Computed values

| crystal | case | theory | remark | result |
|---|---|---|---|---|
| bare AlN(10-10) surface | C atom (bonded to 2 H, C and Ga, and to Al of the surface) of intact adsorbed GaEt3, at a coverage of 1.08/nm² | PBEsol ΔSCF on r2SCAN+rVV10 geometries | not checked against measurements; at best metastable, as a reacted form is lower | core-level C 1s binding-energy shift (relative to C bonded to 2 H, C and Ga in gaseous GaEt3) -0.46 eV |
| ferroelectric Pca2_1 HfO2(001) film sandwiched between Ti-terminated TiN(111) electrodes under short-circuit conditions | 8 cation planes thick, rock-salt TiN strained to fit the film, abrupt single-domain model, polarization counted from cubic fluorite, with 1/2 O removed and 1/2 F added for each outermost cation at its top interface, at the top electrode | TASK on r2SCAN+rVV10 geometries | the same calculation in r2SCAN+rVV10 missed its lab check; includes any change in the interface's bonding | change in the electron barrier on polarization switching (pointing away from the electrode minus toward it) 0.44 eV |